Simulation summary

Within r2SCAN+D3(BJ), a sheet of WMo4S4Se6 in Cm (2 layers) (remark: doubtful) is found to have an electron affinity χ of 4.38 eV.
CaY2TiP4 in P2/m was studied in r2SCAN, where its mean density of states in a window of roughly ±0.4 eV centred on E_F equals 0.179 states/eV per atom.
The (11-20) surface of AlB3P2As2 in P3m1 (6.7 Å film) was studied in vdW-DF, where its electron affinity χ equals 4.26 eV.
Fe5Si2Ge in I4/mmm, #139 was studied in PBEsol, where its total magnetic moment per atom equals 0.48 μB/atom.
A neutral aluminum-on-iron antisite (AlFe) (next to 2 Al and 12 Fe) in Fe8Al in I4/mmm, #139 (27-atom cell, Al-rich) was studied in r2SCAN, where its ΔE_f equals -0.59 eV.
A neutral Pd vacancy in La2PdZn in P21/m (32-atom cell, from the pure elements) was studied in PET-OMat-S (machine-learned potential), where its ΔE_f equals 2.19 eV.
SrLaRu2Si2 in P4mm, #99 was studied in r2SCAN, where its lattice constant a equals 4.262 angstrom and its length of lattice vector c equals 7.452 angstrom.
A neutral palladium vacancy (VPd) (4-fold site) in Y2Pd3AgAl4 in P-4m2, #115 (30-atom cell) was studied in LAK, where its mean density of states in a window of roughly ±0.4 eV centred on E_F equals 0.571 states/eV per atom.